| Formula | Symmetry | Case | experiment | Method | Remark | Result |
|---|---|---|---|---|---|---|
| Ga3SbAs2 | P3m1 | neutral As vacancy (site 2 of 2), 24-atom cell | - | DFT-PBE | - | mean outward shift of the defect site's first shell of neighbours -0.317 Å; largest shift of a host atom 1.141 Å |
| Si3GeSn2 | P3m1 | neutral Ge vacancy, 24-atom cell, from the pure elements | - | DFT-r2SCAN | - | formation energy 2.60 eV |
| orthorhombic MnFe₂Ni₅ | No. 21 | neutral Fe vacancy defect, periodic cell with 32 atoms | - | DFT-PBEsol | - | density of states within about 0.4 eV of the Fermi level 1.107 states/eV per atom; spin polarisation near the Fermi level -27.56 %; net spin moment of the cell 43.57 μB; largest spin moment on one atom 3.024 μB |
| HfZrN2 | P4/mmm | - | - | DFT (LDA) | - | density of states within about 0.2 eV of the Fermi level 0.319 states/eV per atom; mean Fermi velocity 9.857 10⁵ m/s |
| Ag2CuSn | Pmn21 | (100) surface, 9.2 Å film | - | optB88-vdW | - | density of states within about 0.2 eV of the Fermi level 0.245 states/eV per atom |
| trigonal Mn₃Ti₂NbP₆ | No. 162 | - | - | revTPSS | - | calculated band gap 0.00 eV |
| orthorhombic WMo₂Si₆ | No. 21 | - | - | DFT-r2SCAN | - | lattice constant a 4.587 Å; lattice constant b 7.940 Å; lattice constant c 6.588 Å |
| trigonal lithium indium telluride (LiInTe₂) | No. 156 | (11-20) facet, 6.8 Å thick film | - | PBE+D3(BJ) | - | electron affinity 4.14 eV |
| Al2SbP | Cm | - | - | DFT-PBE | - | formation energy -0.35 eV per atom |
| lead telluride (PbTe) | - | freestanding sheet | - | rev-vdW-DF2 | - | electron affinity 3.17 eV |
| rhombohedral Ce₂NAs (11-20) surface | No. 166 | 3.8 Å thick film | - | DFT-PBEsol | - | mean distance to the nearest neighbour 2.374 Å; distance between the film's outermost nuclei 2.547 Å; shortest distance between two atoms 2.212 Å |
| orthorhombic NbIrGe (001) surface | No. 62 | 3.7 Å thick film | - | DFT-PBE | - | calculated band gap 0.00 eV |
| orthorhombic LiP₅ (100) surface | No. 33 | 5.3 Å thick film | - | DFT-PBE | - | surface energy 0.60 J/m² |
| SnSi4C5 | P3m1 | neutral Si vacancy (site 3 of 4), 30-atom cell, from the pure elements | - | DFT-PBE | doubtful: it includes the strain energy of another functional's geometry | formation energy 7.04 eV |
| monoclinic GeSnSi₂O₈ | No. 10 | - | - | PBE+D3 | - | volume 9.5 Å³ per atom |
| cubic strontium metasilicate (SrSiO₃) | No. 221 | Sb at the Si position, 1 of 8 replaced | - | WC | - | calculated widest gap near the Fermi level 2.316 eV; calculated gap between filled and empty levels 0.000 eV |
| hexagonal ZrTi₂ | No. 191 | Y at the Zr position, 25% Y-doped | - | DFT-PBE | - | density of states within about 0.4 eV of the Fermi level 1.093 states/eV per atom |
| ordered TaAs₀.₅P₀.₅ | - | (010) surface slab, thickness ≈ 8 Å, indexed as {100} in the underlying tetragonal cell, Sb substituted for the outermost As | - | rev-vdW-DF2 | - | work function 4.86 eV |
| rhombohedral SnSb₂Te₄ | No. 166 | freestanding sheet, 1-layer | - | LAK | - | calculated band gap 0.78 eV |
| monoclinic NbW | No. 6 | - | - | DFT-PBEsol | - | density of states within about 0.4 eV of the Fermi level 0.671 states/eV per atom |
| monoclinic TaWS₄ | No. 6 | freestanding sheet, 1-layer | - | rev-vdW-DF2 | - | cleavage energy 0.43 J/m² |
| B33 HfNi (010) surface | - | 9.7 Å thick film | - | DFT-PBEsol | - | mean distance to the nearest neighbour 2.597 Å; distance between the film's outermost nuclei 7.425 Å; shortest distance between two atoms 2.574 Å |
| lithium iron arsenide (LiFeAs) | - | (100) surface slab, ~8 Å thick, outermost Li replaced by Cd | - | DFT (LDA) | - | net magnetic moment 0.51 μB per atom |
| rhombohedral LaY₂H₆F₃ | No. 166 | - | - | DFT-PBEsol | - | shear modulus (Hill average) 29.48 GPa; Young's modulus (Hill average) 77.28 GPa; highest zone-centre vibration of the computed cell 1330 cm⁻¹; energy of mixing from LaH2F and YH2F in the P6/mmm structure 6.678 meV/atom |
| tetragonal lanthanum oxyiodide (LaOI) | No. 129 | freestanding sheet, 1-layer | - | PBE+D3(BJ) | - | ionization potential 6.53 eV |
| monoclinic Pd₂Pt₂Si₃Ge | No. 6 | - | - | DFT-PBEsol | - | calculated band gap 0.00 eV |
| tetragonal HfZrTi₂O₈ | No. 82 | - | - | DFT-PBE | - | formation energy -3.22 eV per atom |
| monoclinic MgSb₂ (010) surface | No. 11 | 8.1 Å thick film | - | DFT-PBEsol | - | mean distance to the nearest neighbour 2.833 Å; distance between the film's outermost nuclei 7.269 Å; shortest distance between two atoms 2.792 Å |
| tetragonal zirconia (ZrO₂) | No. 137 | Sc at the Zr position, 1 of 8 replaced | - | r²SCAN+rVV10 | - | net spin moment of the cell 0.988 μB; largest spin moment on one atom 0.079 μB |
| In2O3 | C2/m | (110) surface, 6.4 Å film | - | rev-vdW-DF2 | doubtful: it includes the strain energy of another functional's geometry | surface energy 0.99 J/m² |
| monoclinic Sn₃Ge₄C₃ | No. 8 | - | - | MACE-MPA-0 (machine-learned potential) | - | shear modulus (Hill average) 32.44 GPa; Young's modulus (Hill average) 87.72 GPa; highest zone-centre vibration of the computed cell 498.0 cm⁻¹; Poisson's ratio (Hill average) 0.352; Vickers hardness (empirical estimate) 4.898 GPa; longitudinal speed of sound in a polycrystal 4.827 km/s |
| 2H-SnS2 | P-3m1 | sheet, 1 layer | SnS2 (P-3m1): electron affinity 4.16 eV (single crystal, 300 K, slight surface contamination, possible band bending, XPS and IPES) | r²SCAN+D3(BJ)-ATM | - | electron affinity 5.14 eV |